{"compound": "AgRu2Al3In", "space_group": "Amm2", "method": "HSE06", "density of electronic states g(E) within roughly 0.4 eV on either side of the Fermi level [states/eV per atom]": 0.211}
{"compound": "IrTe6Br3", "space_group": "R-3c", "system": "+1.5% uniaxial strain along [0001]", "method": "rev-vdW-DF2", "direction-averaged hole mass mh (harmonic mean) [m_0]": 0.602, "strain-induced change in total energy [meV atom⁻¹]": 1.084, "longitudinal stress in uniaxial tension (+) or compression (−) [GPa]": 0.775}
{"compound": "GeSi2", "space_group": "P-3m1", "system": "(0001)-plane biaxial strain: -1.2%", "method": "Tersoff (force field)", "mean atomic volume [Å³ per atom]": 20.5}
{"compound": "NbSn2", "space_group": "P6422", "method": "vdW-DF2", "remark": "doubtful: it includes the strain energy of another functional's geometry", "formation enthalpy [eV/atom]": 0.37}